At the PET-MAD-S 1.6 (machine-learned potential) level, rhombohedral BiAlO3 in R3c (-1.2% uniaxial strain along [0001]) shows an E_strain of 1.186 meV atom⁻¹ and a uniaxial normal stress (compression negative) of -2.872 GPa.
At the MACE-MPA-0 (machine-learned potential) level, AgCa in Cmcm, orthorhombic ((001) plane strained biaxially by -0.5%) shows an E_strain of 0.162 meV atom⁻¹ and a half-trace of the in-plane stress tensor (compression negative) of -0.193 GPa.
According to PET-OMAD-S (machine-learned potential), a 2D sheet of ordered NiSe0.5Te0.5 (ε_xx = +2.4%, other strain components zero, x ∥ shortest lattice vector) has an E_strain of 1.894 meV atom⁻¹ and a σ_2D (uniaxial, tensile positive) of 0.920 N/m.
At the MACE-MPA-0 (machine-learned potential) level, Sn4Cu2AuCo in P2/m, monoclinic ((001) plane strained biaxially by -2%) shows an E_strain of 5.965 meV atom⁻¹ and a half-trace of the in-plane stress tensor (compression negative) of -2.433 GPa.
According to DFT (r2SCAN), MgBaTe2O7 in Ama2, orthorhombic (uniaxial strain ∥ [100]: +1.5%) has an E_strain of 1.877 meV atom⁻¹ and a uniaxial normal stress (compression negative) of 2.978 GPa.
According to SevenNet-l3i5 (machine-learned potential), ordered AgBr0.5I0.5 in C2/m, monoclinic (+2.4% [010]/[100] shear strain) has an E_strain of 0.278 meV atom⁻¹ and a τ of 0.137 GPa.
At the PBE+D3(BJ) level, In2CaSi2 in P4mm, tetragonal (uniaxial strain ∥ [001]: +1.5%) shows an E_strain of 1.030 meV atom⁻¹ and a uniaxial normal stress (compression negative) of 0.803 GPa.
At the PET-OMat-S (machine-learned potential) level, corundum-type vanadium sesquioxide (uniaxial strain ∥ [1-100]: +2%) shows an E_strain of 2.384 meV atom⁻¹ and a uniaxial normal stress (compression negative) of 3.533 GPa.
At the DFT-PBEsol level, CoRe6Mo in P-6m2, hexagonal (+3% biaxial strain parallel to (11-20), zero out-of-plane strain) shows an E_strain of 60.28 meV atom⁻¹ and a half-trace of the in-plane stress tensor (compression negative) of 21.17 GPa.
According to PET-OMat-S (machine-learned potential), MoW5N6 in P-6m2, hexagonal ((0001) plane strained biaxially by +0.5%) has an E_strain of 0.865 meV atom⁻¹ and a half-trace of the in-plane stress tensor (compression negative) of 2.693 GPa.
According to DFT (LDA), ordered Mg0.5Cd0.5Te in P3m1, trigonal (uniaxial strain ∥ [11-20]: -1.5%) has an E_strain of 0.922 meV atom⁻¹ and a uniaxial normal stress (compression negative) of -0.580 GPa.
According to MACE-MPA-0 (machine-learned potential), HfWO5 in C2 (+3.6% biaxial strain in the (100) plane, other dimensions held) has an E_strain of 27.29 meV atom⁻¹ and a half-trace of the in-plane stress tensor (compression negative) of 8.689 GPa.
At the DFT-PBE level, A15 V3As in Pm-3n, cubic ((110) plane strained biaxially by +1.5%) shows an E_strain of 6.355 meV atom⁻¹ and a half-trace of the in-plane stress tensor (compression negative) of 5.146 GPa.
According to PET-OMat-S+D3(BJ) (machine-learned potential), YIn2GaO6 in R3 (-2% uniaxial strain along [1-100]) has an E_strain of 2.824 meV atom⁻¹ and a uniaxial normal stress (compression negative) of -3.530 GPa.
According to DFT (r2SCAN), Sn5PbBa4O15 in P4/mmm, tetragonal (+6.75% [100]/[001] shear strain) has an E_strain of 19.94 meV atom⁻¹ and a τ of 6.758 GPa.
According to rigid-ion Morse (force field), ZrSi3O8 in P-4m2, tetragonal ((001) plane strained biaxially by +3%) has an E_strain of 9.640 meV atom⁻¹ and a half-trace of the in-plane stress tensor (compression negative) of 2.482 GPa.
According to Tersoff (force field), zinc-blende silicon carbide (uniaxial strain ∥ [001]: -1%) has an E_strain of 1.220 meV atom⁻¹ and a uniaxial normal stress (compression negative) of -3.866 GPa.
According to MACE-MPA-0 (machine-learned potential), ordered Ga1.5Al0.5O3 in Cm, monoclinic (uniaxially strained by +1.5% along [001], zero transverse strain) has an E_strain of 2.224 meV atom⁻¹ and a uniaxial normal stress (compression negative) of 4.408 GPa.
According to PET-OMAD-S+D3(BJ) (machine-learned potential), Ca2BaF6 in P-3m1, trigonal ((0001) plane strained biaxially by -1.6%) has an E_strain of 2.650 meV atom⁻¹ and a half-trace of the in-plane stress tensor (compression negative) of -1.829 GPa.
At the GFN1-xTB (tight binding) level, Al3PAs2 in Imm2, orthorhombic (uniaxial strain ∥ [010]: -1%) shows an E_strain of 0.603 meV atom⁻¹ and a uniaxial normal stress (compression negative) of -0.908 GPa.
According to MACE-MPA-0 (machine-learned potential), stannite-type CZTSe (-2.4% biaxial strain parallel to (110), zero out-of-plane strain) has an E_strain of 11.73 meV atom⁻¹ and a half-trace of the in-plane stress tensor (compression negative) of -3.465 GPa.
At the DFT (r2SCAN) level, AlInPAs in R3m (+1.6% biaxial strain in the (11-20) plane) (remark: doubtful: it includes the strain energy of another functional's geometry) shows an E_strain of 11.81 meV atom⁻¹.
At the PET-OMat-S (machine-learned potential) level, Pt2IrPd3Ge3 in Pm, monoclinic ((010) plane strained biaxially by -3%) shows an E_strain of 15.60 meV atom⁻¹ and a half-trace of the in-plane stress tensor (compression negative) of -5.863 GPa.
At the DFT (LDA) level, ordered InP0.2As0.8 in I-4m2, tetragonal (uniaxially strained by +3% along [110], zero transverse strain) shows an E_strain of 6.411 meV atom⁻¹ and a uniaxial normal stress (compression negative) of 2.510 GPa.